DFT results

- Sr2Al2O5 in Ima2: r²SCAN density 4.59 g/cm³, energy above competing phases 52 meV/atom, cohesive energy 5.99 eV/atom
- yttrium vanadium oxide (Y₂VO₅) in C2/c: r2SCAN+U density 4.57 g/cm³, energy above competing phases 68 meV/atom
- CaLaGa3O7 in Cmm2: r²SCAN density 4.99 g/cm³, energy above competing phases 2 meV/atom, cohesive energy 5.54 eV/atom
- sodium copper oxide (NaCu₂O₂) in Pnma: r²SCAN density 5.11 g/cm³, energy above competing phases -31 meV/atom, cohesive energy 3.91 eV/atom
- pyrochlore Lu2V2O7 in Fd-3m: r2SCAN+U density 7.71 g/cm³, energy above competing phases 35 meV/atom
- barium cadmium nickel fluoride (Ba₈CdNi₇F₃₂) in P1: r2SCAN+U density 5.17 g/cm³, energy above competing phases 10 meV/atom
- Ti₅AgSn₃ intermetallic in P6₃/mcm: r²SCAN density 7.01 g/cm³, energy above competing phases 19 meV/atom, cohesive energy 4.33 eV/atom, states at Fermi level 0.62 per eV per atom
- magnesium zinc vanadium oxide (Mg₃ZnV₁₆O₃₆) in P1: r2SCAN+U density 3.93 g/cm³, energy above competing phases 64 meV/atom
- Ta₃SiC₂ in P6₃/mmc: r²SCAN density 12.88 g/cm³, energy above competing phases 76 meV/atom, cohesive energy 7.84 eV/atom, states at Fermi level 0.48 per eV per atom
- Lu4MnS7 in Cm: r²SCAN density 6.50 g/cm³, energy above competing phases 48 meV/atom, cohesive energy 5.51 eV/atom
- DyInO3 in P63cm: r²SCAN density 7.74 g/cm³, energy above competing phases 2 meV/atom
- cobalt nickel germanide (CoNi₃Ge₄) in P2₁/m: r²SCAN density 8.29 g/cm³, energy above competing phases 1 meV/atom, cohesive energy 4.50 eV/atom, states at Fermi level 0.32 per eV per atom
- U2Pt3Al in C2/m: r²SCAN density 15.18 g/cm³, energy above competing phases 0 meV/atom, cohesive energy 6.19 eV/atom, states at Fermi level 0.95 per eV per atom
- Pd₃Ga intermetallic in I4/mmm: r²SCAN density 11.02 g/cm³, energy above competing phases 38 meV/atom, cohesive energy 4.25 eV/atom, states at Fermi level 0.36 per eV per atom
- strontium silver silicide (SrAg₆Si₂) in P4/mmm: r²SCAN density 7.69 g/cm³, energy above competing phases 26 meV/atom, cohesive energy 3.30 eV/atom, states at Fermi level 0.27 per eV per atom
- CaCu5-type ThFe₅: r²SCAN density 9.27 g/cm³, energy above competing phases 17 meV/atom, cohesive energy 4.86 eV/atom, states at Fermi level 0.70 per eV per atom
- zirconium copper germanide (Zr₃Cu₄Ge₆) in I4/mmm: r²SCAN density 7.67 g/cm³, energy above competing phases 17 meV/atom, cohesive energy 4.75 eV/atom, states at Fermi level 0.23 per eV per atom
- cadmium tantalum oxide (Cd₄Ta₂O₉) in P3̄c1: r²SCAN density 8.13 g/cm³, energy above competing phases 8 meV/atom, cohesive energy 5.21 eV/atom
- PbZrO3 in Amm2: r²SCAN density 7.84 g/cm³, energy above competing phases 41 meV/atom, cohesive energy 6.11 eV/atom; vs measured: PbZrO3 (Pbam): density 8.3 g/cm³
- NdH2Cl in R-3m: r2SCAN+rVV10 density 4.69 g/cm³, energy above competing phases -20 meV/atom
- HfRhCu₂ intermetallic in I4/mmm: r2SCAN+rVV10 density 12.06 g/cm³, energy above competing phases -7 meV/atom, cohesive energy 5.67 eV/atom, states at Fermi level 0.32 per eV per atom
- Q-phase NaNbO₃: r2SCAN+rVV10 density 4.65 g/cm³, energy above competing phases -51 meV/atom, cohesive energy 6.06 eV/atom; vs measured: NaNbO3 (natroniobite): density 4.4 g/cm³ (natural mineral, specific gravity)
- hafnium nitride (Hf₇N₈) in P1̄: r²SCAN density 12.41 g/cm³, energy above competing phases -5 meV/atom, cohesive energy 7.49 eV/atom, states at Fermi level 0.20 per eV per atom
- MoIr₃ intermetallic in Pm3̄m: r²SCAN density 19.36 g/cm³, energy above competing phases 71 meV/atom, cohesive energy 7.02 eV/atom, states at Fermi level 0.65 per eV per atom
- titanium gallium carbide (Ti₃Ga₂C₂) in P3̄m1: r²SCAN density 5.39 g/cm³, energy above competing phases 26 meV/atom, cohesive energy 5.76 eV/atom, states at Fermi level 0.38 per eV per atom
- LiCu₂ intermetallic in Fd3̄m: r2SCAN+rVV10 density 5.63 g/cm³, energy above competing phases -3 meV/atom, cohesive energy 3.30 eV/atom, states at Fermi level 0.32 per eV per atom
- zirconium titanium nitride (Zr₄TiN₄) in C2/m: r²SCAN density 6.71 g/cm³, energy above competing phases 79 meV/atom, cohesive energy 6.87 eV/atom, states at Fermi level 0.48 per eV per atom
- Ti2ON2 in Cmc21: r2SCAN+rVV10 density 2.86 g/cm³, energy above competing phases 214 meV/atom, cohesive energy 6.50 eV/atom
- CaTeO₄ in Pbcn: r²SCAN density 4.65 g/cm³, energy above competing phases -50 meV/atom, cohesive energy 4.59 eV/atom
- lithium tungsten fluoride (Li₂WF₆) in P4₂/mnm: r2SCAN+U density 5.17 g/cm³, energy above competing phases 8 meV/atom
- Hf₆CoBi₂ intermetallic in P6̄2m: r²SCAN density 13.45 g/cm³, energy above competing phases -19 meV/atom, cohesive energy 5.54 eV/atom, states at Fermi level 0.55 per eV per atom
- lanthanum copper antimonide (La₄Cu₃Sb₈) in I4̄2m: r2SCAN+rVV10 density 7.29 g/cm³, energy above competing phases -2 meV/atom, cohesive energy 4.33 eV/atom, states at Fermi level 0.34 per eV per atom